Computed values

## GaTaO4 [Pnc2]
HSE12 results
remark: doubtful: it includes the strain energy of another functional's geometry
energy relative to the ordered P2/c structure: 27.61 meV atom⁻¹